Simulation summary

CuAl₇ (space group #1), neutral V_Al (next to 11 Al and 1 Cu), 32-atom cell / DFT-LDA / density of electronic states g(E) within roughly 0.4 eV on either side of the Fermi level 0.349 states/eV per atom
SrMoNiP₂ (space group #119) / HISS / density of electronic states g(E) within roughly 0.4 eV on either side of the Fermi level 0.334 states/eV per atom
Y6Se2S3 (space group P-1) / r2SCAN+D3(BJ) / density of electronic states g(E) within roughly 0.4 eV on either side of the Fermi level 0.566 states/eV per atom
ErNi₄Cd (space group #216) / r²SCAN / density of electronic states g(E) within roughly 0.4 eV on either side of the Fermi level 1.311 states/eV per atom / electron spin polarization in an energy window around EF -60.31 % / maximum spin magnetic moment on a single atom 2.805 Bohr magnetons